zinc-blende GaAs in F-43m, B on Ga's site next to O on As's site, charge -1, Cs symmetry by RPBE at r2SCAN's lattice -> O–B bond length at the defect (64-site supercell, single k-point) 1.332 Å